cubic yttrium(III) oxide in Ia-3, No. 206, Hf atom occupying an Y lattice site paired with a Hf atom occupying an Y lattice site, charge -1, spin 1/2, on the Y site with 6 O at a mean 2.28 Å and the Y site with 6 O at a mean 2.28 Å, about C1 symmetry, nucleus: Y with 6 O at 2.27 to 2.39 Å, with the most spin | PBEsol on HSE06 geometries | net spin on the atom (in its Voronoi cell) 0.159 electrons
ordered In$_{0.5}$Al$_{0.5}$P in P-4m2, No. 115, interstitial Li | DD-RSH-CAM + a hydrogenic model with r²SCAN's band mass (remark: a lower state may be missing; this method missed its lab check) | transition level above valence band (+1/0) 2.33 eV | transition level below conduction band (+1/0) 0.05 eV
amorphous In-Ga-O with In:Ga = 2:1, In atom (neighbours O at 2.06, 2.13, 2.14, 2.20 and 2.24 Å; nearest metal Ga at 3.05 Å; 2.21 Å from the defect) at an O vacancy (charge +2; the missing O was bonded to 1 In and 2 Ga; nearest metals Ga at 2.1 Å, In at 2.2 Å, Ga at 2.6 Å, Ga at 2.8 Å and In at 3.6 Å) | HSE06 on r²SCAN geometries (remark: such values missed their lab check, which had only other elements; a learned potential made the glass; includes a lasting rearrangement of the glass; the sign means little, as η is near 1) | quadrupole coupling C_Q of ¹¹⁵In -313 MHz | field-gradient asymmetry η 0.91
hexagonal La2O3 in P-3m1, F on O's site next to a vacancy of O, charge -3, spin 1, on the O site with 6 La at a mean 2.73 Å and the O site with 4 La at a mean 2.39 Å, about C1 symmetry | PBEsol on HSE06 geometries (remark: the ground state is unsure) | net spin on all the F atoms 0.06 electrons | net spin on all the La atoms 1.35 electrons | net spin on all the O atoms 0.59 electrons